At the DFT-r2SCAN level, hexagonal Mn4GaAlO7 (P6_3/mmc) shows a computed band gap on the k-point mesh, which may exceed the true gap (0 if below 0.1 eV) of 0.00 eV.
According to PBE+U, EuIn2Ir4Ge4 (I-42m) has a computed band gap on the k-point mesh, which may exceed the true gap (0 if below 0.1 eV) of 0.11 eV.
According to DFT-PBE, orthorhombic Ba2Mn3As4 (I222) has a computed band gap on the k-point mesh, which may exceed the true gap (0 if below 0.1 eV) of 0.00 eV.
According to PBE+U, rhombohedral Cr6MoO12 (R-3) has a computed band gap on the k-point mesh, which may exceed the true gap (0 if below 0.1 eV) of 1.40 eV.
According to PBE+U, BaSr3Cr4O12 (P1) has a computed band gap on the k-point mesh, which may exceed the true gap (0 if below 0.1 eV) of 0.71 eV.
According to PBE+U, trigonal Na14MnCoO9 (P3) has a computed band gap on the k-point mesh, which may exceed the true gap (0 if below 0.1 eV) of 0.96 eV.
At the DFT-PBE level, La9Y2Fe4In9 (Cmmm) shows a computed band gap on the k-point mesh, which may exceed the true gap (0 if below 0.1 eV) of 0.00 eV.
At the PBE+U level, orthorhombic EuNdRh2Zn2 (Pnma) (remark: 4f levels left out) shows a computed band gap on the k-point mesh, which may exceed the true gap (0 if below 0.1 eV) of 0.00 eV.